Simulation summary

Within r2SCAN+rVV10, Ti2Ir2Co2MgGa (P-4m2, tetragonal) is found to have an energy of formation of -0.62 eV/atom.
Within PET-OMat-S (machine-learned potential), FePt2Ga (I4/mmm) is found to have a lowest optical phonon at the zone centre (negative if imaginary) of 63.30 cm⁻¹.